Formula & Symmetry & System & Functional & Remark & Result \\
\hline
rhombohedral CaTlTeI & R3m & - & r2SCAN meta-GGA & - & directional harmonic mean hole mass ⟨1/m$_{h}$*⟩⁻¹ 0.472 m₀ \\
tetragonal BaPbCr$_{2}$O$_{8}$ & I$\bar{4}$ & - & r2SCAN meta-GGA & - & directional harmonic mean hole mass ⟨1/m$_{h}$*⟩⁻¹ 1.799 m₀; enthalpy of mixing ΔH$_{mix}$ from the I41/a end members BaCrO$_{4}$ and PbCrO$_{4}$ 8.550 meV per atom \\
monoclinic Ga$_{2}$Ti$_{2}$O$_{7}$ & P2$_{1}$/c & - & r²SCAN+D3(BJ)-ATM & - & directional harmonic mean hole mass ⟨1/m$_{h}$*⟩⁻¹ 1.575 m₀ \\
rhombohedral BaCaBiBr & R$\bar{3}$m & - & r²SCAN+rVV10 & - & directional harmonic mean hole mass ⟨1/m$_{h}$*⟩⁻¹ 1.481 m₀ \\
monoclinic Bi$_{4}$Se$_{3}$S$_{5}$ & Cm & - & DFT-LDA & - & directional harmonic mean hole mass ⟨1/m$_{h}$*⟩⁻¹ 0.268 m₀ \\
monoclinic Sc$_{8}$Se$_{6}$Te$_{5}$S & Pm & - & r²SCAN+D3(BJ) & - & directional harmonic mean hole mass ⟨1/m$_{h}$*⟩⁻¹ 0.398 m₀; enthalpy of mixing ΔH$_{mix}$ from the R$\bar{3}$m end members Sc$_{4}$Se$_{3}$Te$_{3}$ and Sc$_{4}$Se$_{3}$S$_{3}$ 5.305 meV per atom \\
triclinic InGa$_{3}$Se$_{4}$Te$_{4}$ & P1 & - & DFT (PBEsol) & - & directional harmonic mean hole mass ⟨1/m$_{h}$*⟩⁻¹ 0.240 m₀ \\
Ba3SrSn2Te6 & P1 & - & SOGGA & - & directional harmonic mean hole mass ⟨1/m$_{h}$*⟩⁻¹ 0.740 m₀ \\
CdAt2 & C2/m & - & v2-sregTM & doubtful & directional harmonic mean hole mass ⟨1/m$_{h}$*⟩⁻¹ 0.657 m₀ \\
orthorhombic Ba$_{2}$Ca$_{2}$Bi$_{2}$S & Fmmm & - & DFT (PBEsol) & doubtful & directional harmonic mean hole mass ⟨1/m$_{h}$*⟩⁻¹ 0.169 m₀ \\
orthorhombic MgZnSe$_{2}$ & Pmn2$_{1}$ & - & HSEsol & doubtful & directional harmonic mean hole mass ⟨1/m$_{h}$*⟩⁻¹ 0.389 m₀ \\
triclinic La$_{3}$AuS$_{6}$ & P$\bar{1}$ & - & r2SCAN meta-GGA & doubtful & directional harmonic mean hole mass ⟨1/m$_{h}$*⟩⁻¹ 1.002 m₀ \\
CoFCl & P21/m & - & HSE06 hybrid DFT & doubtful & directional harmonic mean hole mass ⟨1/m$_{h}$*⟩⁻¹ 3.695 m₀ \\
K2Li2SnTe4 & Fmm2 & - & DFT (PBEsol) & - & directional harmonic mean hole mass ⟨1/m$_{h}$*⟩⁻¹ 0.625 m₀; arithmetic mean of the Voigt and Reuss shear moduli 10.81 GPa; Hill-averaged Young's modulus 27.13 GPa; Poisson's ratio (Hill) 0.255; longitudinal acoustic velocity (polycrystalline average) 2.752 km s⁻¹ \\
monoclinic Pt$_{4}$SeS$_{7}$ & Pm & - & TM & - & directional harmonic mean hole mass ⟨1/m$_{h}$*⟩⁻¹ 0.965 m₀ \\
rhombohedral SiP & R3m & 2D slab, 1 ML & rVV10 & - & directional harmonic mean hole mass ⟨1/m$_{h}$*⟩⁻¹ 2.974 m₀ \\
orthorhombic Ga$_{5}$N$_{2}$P$_{2}$As & Imm2 & - & GAM & doubtful & directional harmonic mean hole mass ⟨1/m$_{h}$*⟩⁻¹ 0.259 m₀ \\
trigonal CaAg$_{2}$Se$_{2}$ & P$\bar{3}$m1 & - & DFT (PBEsol) & - & directional harmonic mean hole mass ⟨1/m$_{h}$*⟩⁻¹ 0.196 m₀; arithmetic mean of the Voigt and Reuss shear moduli 24.09 GPa; Hill-averaged Young's modulus 63.90 GPa; elastic stiffness constant C$_{11}$ 96.55 GPa; elastic stiffness constant C$_{12}$ 48.69 GPa \\
rhombohedral CuSiAsS & R3m & - & r2SCAN meta-GGA & - & directional harmonic mean hole mass ⟨1/m$_{h}$*⟩⁻¹ 0.381 m₀ \\
orthorhombic InAl$_{4}$As$_{3}$Sb$_{2}$ & Imm2 & - & r2SCAN meta-GGA & - & directional harmonic mean hole mass ⟨1/m$_{h}$*⟩⁻¹ 0.217 m₀ \\
hexagonal PbAt$_{2}$ & P6$_{3}$mc & 2D slab, 2 monolayers & mBEEF & - & directional harmonic mean hole mass ⟨1/m$_{h}$*⟩⁻¹ 1.225 m₀ \\
cubic PbF$_{3}$ & Fm$\bar{3}$m & - & MGGAC & - & directional harmonic mean hole mass ⟨1/m$_{h}$*⟩⁻¹ 0.962 m₀ \\
monoclinic MgCdZn$_{2}$Si$_{2}$O$_{8}$ & Pm & - & r2SCAN meta-GGA & - & directional harmonic mean hole mass ⟨1/m$_{h}$*⟩⁻¹ 1.858 m₀; enthalpy of mixing ΔH$_{mix}$ from the P2/m end members CdZnSiO$_{4}$ and MgZnSiO$_{4}$ 9.474 meV per atom \\
cubic Ca$_{2}$NF & Fd$\bar{3}$m & - & r2SCAN meta-GGA & doubtful & directional harmonic mean hole mass ⟨1/m$_{h}$*⟩⁻¹ 2.996 m₀ \\
trigonal CdI$_{2}$ & P$\bar{3}$m1 & 2D slab, 4 monolayers & mBEEF & - & directional harmonic mean hole mass ⟨1/m$_{h}$*⟩⁻¹ 1.035 m₀ \\
orthorhombic BaYAgSSe$_{2}$ & Cmcm & - & HSE06 hybrid DFT & - & directional harmonic mean hole mass ⟨1/m$_{h}$*⟩⁻¹ 0.454 m₀ \\
rhombohedral Mg$_{4}$ZnSe$_{5}$ & R3m & - & HLE17 & - & directional harmonic mean hole mass ⟨1/m$_{h}$*⟩⁻¹ 0.675 m₀ \\
orthorhombic Ca$_{8}$BiSbTe$_{4}$Br$_{2}$ & C222 & - & TM & - & directional harmonic mean hole mass ⟨1/m$_{h}$*⟩⁻¹ 0.320 m₀; median ħω of optical transitions 4.188 eV \\
Ga3AlBAs5 & Cm & - & r2SCAN meta-GGA & - & directional harmonic mean hole mass ⟨1/m$_{h}$*⟩⁻¹ 0.164 m₀ \\
monoclinic Sc$_{5}$GaN$_{6}$ & C2/m & - & r2SCAN meta-GGA & - & directional harmonic mean hole mass ⟨1/m$_{h}$*⟩⁻¹ 0.409 m₀ \\
tetragonal MgAl$_{2}$SnAs$_{4}$ & I$\bar{4}$2m & - & mTASK & - & directional harmonic mean hole mass ⟨1/m$_{h}$*⟩⁻¹ 0.318 m₀ \\
cubic LaAlF$_{6}$ & Fm$\bar{3}$m & - & HISS & doubtful & directional harmonic mean hole mass ⟨1/m$_{h}$*⟩⁻¹ 5.970 m₀ \\